First-principles data

* Cs₂RbPtAu [P3m1, trigonal]: HSE06 with spin-orbit coupling CBM spin splitting (HSE06) 1 meV, HSE06 Rashba coefficient α_R at the CBM 0.16 eV Å, single-axis share of the spin texture at the conduction band minimum in HSE06 61 %, HSE06 overall share of conduction-band-edge spins along a single axis 46 %